Task: estimate the r2SCAN+rVV10 result for BaSb (P63/mmc).
Answer: formation energy from the elements -1.2 eV/atom

Q: What does r2SCAN meta-GGA give for La2GaGe2 (Immm)?
A: The largest site-resolved magnetic moment is 0.06 μ_B, the μ0M is 0.03 T, the spin polarization ratio at the Fermi energy (absolute value) is 20 % and the magnetic energy difference ΔE = E_other − EFM (lowest-energy other order) is 1 meV per magnetic atom.

Experiment gives MgGeP2 (sphalerite, F-43m) a density of 2.92 g/cm³ (298 K, X-ray).
Q: What does r2SCAN meta-GGA give for MgGeP2 (magnesium germanium phosphide) (Pna21)?
A: The D_calc is 2.98 g/cm³ and the cohesive energy is 3.49 eV/atom.

Task: estimate the r2SCAN meta-GGA result for Cs4Ag3InTe4Cl2 (C222).
Answer: magnetic moment 0.0 μB/atom

Q: What does HSEsol give for Cs2HgGeTe4 (I-42m)?
A: The calculated electronic band gap is 1.2 eV.

Task: estimate the r2SCAN+U+rVV10 result for NbVF6 (P-1).
Answer: magnetic moment 0.5 μB/atom

Q: What does HSE06 hybrid DFT give for OsAsTe (P21/c)?
A: The calculated electronic band gap is 1.0 eV.

Task: estimate the r2SCAN meta-GGA result for SrSn (Cmcm).
Answer: calculated electronic band gap 0.0 eV

Task: estimate the r2SCAN meta-GGA result for anti-Ruddlesden-Popper Ba4Sb2O.
Answer: D_calc 5.26 g/cm³, energy relative to the most stable decomposition products -70 meV atom⁻¹ and cohesive energy 4.08 eV/atom

Q: What does DFT (PBE) give for HoOsB2 (Pnma)?
A: The formation energy from the elements is -0.6 eV/atom.

Task: estimate the HSE06 hybrid DFT result for Cs3Sc2Sb3 (C2/m).
Answer: calculated direct band gap 1.61 eV

Q: What does GW (G0W0 from r2SCAN) give for Ba3Lu2O6 (I4/mmm)?
A: The calculated electronic band gap is 4.0 eV.

Task: estimate the r2SCAN+rVV10 result for PtAl2I2 (P-3m1).
Answer: D_calc 5.69 g/cm³, cohesive energy 3.87 eV/atom and DOS(EF) 0.179 per eV per atom

Q: What does HSE06 hybrid DFT give for Sr(N3)2 (strontium azide) (Fddd)?
A: The calculated electronic band gap is 5.0 eV.

Q: What does r2SCAN+rVV10 give for Zn3Al2Sb2Te3 (C2)?
A: The formation energy from the elements is -0.4 eV/atom.

Task: estimate the DFT (PBE) result for CeTa4B5 (Cmmm).
Answer: magnetic moment 0.0 μB/atom

Q: What does r2SCAN+rVV10 give for MgInBr3 (Pm-3m)?
A: The formation energy from the elements is -1.3 eV/atom.

Q: What does DFT (PBE) give for Ti2Co (I4/mmm)?
A: The magnetic moment is 0.1 μB/atom.

Task: estimate the r2SCAN meta-GGA result for Ca2Fe3O7 (P-1).
Answer: magnetic moment 0.0 μB/atom

Task: estimate the r2SCAN meta-GGA result for CoFeSe4 (P2/m).
Answer: calculated electronic band gap 0.0 eV

Q: What does r2SCAN+U+rVV10 give for PbMnI4 (P2/m)?
A: The volume per atom is 38 Å3/atom.

Task: estimate the HSEsol result for BiTh3Se4Cl (Pm).
Answer: calculated electronic band gap 0.3 eV

Task: estimate the DFT (PBE) result for SmPdAs (P-62m).
Answer: volume per atom 20 Å3/atom

Q: What does an optimally tuned hybrid give for Sc2O2(SO4) (I222)?
A: The calculated electronic band gap is 7.2 eV.

Q: What does r2SCANh give for CrBO3 (R-3c)?
A: The magnetic moment is 0.0 μB/atom.

Task: estimate the HSE06 hybrid DFT result for V14Se3S25 (P3).
Answer: calculated electronic band gap 0.8 eV

Task: estimate the HSE06 hybrid DFT result for RaOs2O6 (Fd-3m).
Answer: calculated electronic band gap 1.7 eV

Task: estimate the DD-r2SCANH with spin-orbit coupling result for BaAl2O4 (Imm2).
Answer: Eg^dir − Eg (DD-r2SCANH) 0.39 eV

Q: What does r2SCAN+rVV10 give for Mg5TeO6(TeO3)2 (P3)?
A: The volume per atom is 13 Å3/atom.

Task: estimate the HSE06 hybrid DFT result for CsTlSn2Te6 (P31).
Answer: calculated direct band gap 1.50 eV

Task: estimate the r2SCAN meta-GGA result for RbBaTl4 (P6/mmm).
Answer: volume per atom 38 Å3/atom

Measurements on RuP4 (P21/c) find a band gap of 0.38 eV (r, CdP4 type, powder, 300 to 500 K, thermal gap, twice the resistivity activation energy, resistivity vs temperature).
Task: estimate the HSE06 hybrid DFT result for alpha-ruthenium tetraphosphide (P21/c).
Answer: calculated direct band gap 1.60 eV